DFT results

We ran one-shot HSE06 on r²SCAN+rVV10 orbitals and geometries on a vacuum-separated Hf0.5Zr0.5O2 (100) slab containing 6 cation planes and constructed from the non-centrosymmetric orthorhombic structure (space group Pca2_1) (polar axis c, Hf and Zr in alternate planes, 1×2 cell, bare, doped with 2 Y for Hf and 1 O vacancy per 51 Å² cell, dopants in the outermost cation layer at the face with the lower vacuum level before doping) (remark: the same calculation in r2SCAN+rVV10 missed its lab check; the doped film is only metastable; the doped film is only metastable with the dopants in the middle) and found that its Y segregation energy relative to the slab centre (negative if favourable) is -0.378 eV per Y.
When a free-standing (10-10) film of 8 cation layers cut from α (corundum, R-3c) Al2O3 (indexed on a 4.8 × 4.8 × 13.0 Å cell, 2×1 cell, bare, doped with 1 Y for Al per 123 Å² cell, dopants in the second cation layer) is calculated with LDA on r²SCAN+rVV10 geometries (remark: the same calculation in r2SCAN+rVV10 missed its lab check), the Y segregation energy relative to the slab centre (negative if favourable) is -2.401 eV per Y.
When a T-phase (P42/nmc) HfO2 (101) film with 6 layers of metal ions and vacuum on both sides (indexed with a = 3.6 Å, b = 3.6 Å, c = 5.2 Å, no adsorbates, Y-doped in the first cation layer, 2 Y on Hf sites and 1 O vacancy per 45 Å² cell) is calculated with r²SCAN on r²SCAN+rVV10 geometries (remark: the same calculation in r2SCAN+rVV10 missed its lab check; the doped film is only metastable; the doped film is only metastable with the dopants in the middle), the Y segregation energy relative to the slab centre (negative if favourable) is -0.683 eV per Y.
We ran PBEsol on r²SCAN+rVV10 geometries on a free-standing (100) film of 6 cation layers cut from polar orthorhombic (Pca21) ZrO2 (polar axis c, 1×2 cell, bare, doped with 2 Y for Zr and 1 O vacancy per 51 Å² cell, dopants in the outermost cation layer) (remark: the same calculation in r2SCAN+rVV10 missed its lab check; the doped film is only metastable; the doped film is only metastable with the dopants in the middle) and found that its Y segregation energy relative to the slab centre (negative if favourable) is -0.366 eV per Y.